Computed values

[HSE06] (Sn_Ga + F) near the a-SiO2/a-InGaZnO4 interface (model 2), z = 2.5 Å into amorphous InGaZnO4, with z = 0 at interface 1 (remark: one site in one model; includes a wider rearrangement of the stack; not checked against measurements): defect passivation energy, F2 molecule reference, mid-gap Fermi level of amorphous InGaZnO4 (negative = energy released) = -1.56 eV, reaction energy of passivation by HF with release of 1/2 H2, Fermi level at midgap of amorphous InGaZnO4 (negative = exothermic) = 1.34 eV
[HSE06] •C≡Si3 center with F added close to the SiO2/4H-SiC{0001} interface of model 3, at a depth of 0.9 Å in 4H-SiC, measured from interface 2 between its C face (000-1) and SiO2 (remark: one site in one model; the site was built around H, so may be tight; a lower structure may be missing; not checked against measurements): energy change on passivation with the atomic chemical potential set by F2 molecules and the Fermi level at the center of the 4H-SiC bandgap (negative if energy is released) = -3.08 eV, passivation reaction energy (negative if exothermic) from HF, releasing 1/2 H2 (Fermi level at mid-gap of 4H-SiC) = -0.18 eV
[r2SCAN] defect complex of an oxygen vacancy and an added fluorine atom near the a-Al2O3/a-InGaZnO4 heterointerface, z = 1.4 Å into amorphous Al2O3, with z = 0 at interface 2 (remark: one site in one model; a nearby site is lower; a lower state of another sort isn't counted; a lower structure may be missing; not checked against measurements): defect passivation energy, F2 molecule reference, mid-gap Fermi level of amorphous InGaZnO4 (negative = energy released) = -4.01 eV, reaction energy of passivation by HF with release of 1/2 H2, Fermi level at midgap of amorphous InGaZnO4 (negative = exothermic) = -1.19 eV
[r2SCAN] near-interfacial V_O defect containing 2 added F atoms, a-HfO2 on a-InGaZn4O7, z = 0.6 Å into amorphous InGaZn4O7, with z = 0 at interface 1 (remark: one site in one model; a nearby site is lower; a lower state of another sort isn't counted; includes a wider rearrangement of the stack; a lower structure may be missing; not checked against measurements): defect passivation energy, F2 molecule reference, mid-gap Fermi level of amorphous InGaZn4O7 (negative = energy released) = -6.28 eV, passivation energy by reaction with 2 HF molecules and release of H2, negative if exothermic, Fermi level at midgap of amorphous InGaZn4O7 = -0.65 eV
[HISS] an O vacancy with added 2 F near the interface of amorphous Al2O3 on amorphous InGaZn4O7, 1.0 Å into the amorphous InGaZn4O7 from interface 1 (remark: one site in one model; a lower structure may be missing; not checked against measurements): defect passivation energy, F2 molecule reference, mid-gap Fermi level of amorphous InGaZn4O7 (negative = energy released) = -5.48 eV, passivation energy by reaction with 2 HF molecules and release of H2, negative if exothermic, Fermi level at midgap of amorphous InGaZn4O7 = 0.60 eV
[HSE06] defect complex of an oxygen vacancy and an added fluorine atom near the a-HfO2/a-InGa3Zn2O8 heterointerface, z = 0.2 Å into amorphous HfO2, with z = 0 at interface 1 (remark: one site in one model; includes a wider rearrangement of the stack; a lower structure may be missing; not checked against measurements): defect passivation energy, F2 molecule reference, mid-gap Fermi level of amorphous InGa3Zn2O8 (negative = energy released) = -2.14 eV, reaction energy of passivation by HF with release of 1/2 H2, Fermi level at midgap of amorphous InGa3Zn2O8 (negative = exothermic) = 0.76 eV
[HSE06] V_O–2F complex near the a-Al2O3/bixbyite In2O3(001) interface, site in bixbyite In2O3, depth 4.7 Å, origin at interface 1 (remark: one site in one model; not checked against measurements): ΔEr (exothermic if negative) for passivation with F2 molecules as the atom source or sink, at εF = midgap of In2O3 (bixbyite) = -4.91 eV, passivation reaction energy (negative if exothermic) from 2 HF, releasing H2 (Fermi level at mid-gap of bixbyite In2O3) = 0.90 eV
[HSE06] near-interfacial V_O defect containing 2 added F atoms, a-HfO2 on a-InGaZnO4, z = 6.3 Å into amorphous InGaZnO4, with z = 0 at interface 1 (remark: one site in one model; a nearby site is lower; a lower state of another sort isn't counted; a lower structure may be missing; not checked against measurements): defect passivation energy, F2 molecule reference, mid-gap Fermi level of amorphous InGaZnO4 (negative = energy released) = -4.91 eV, passivation energy by reaction with 2 HF molecules and release of H2, negative if exothermic, Fermi level at midgap of amorphous InGaZnO4 = 0.90 eV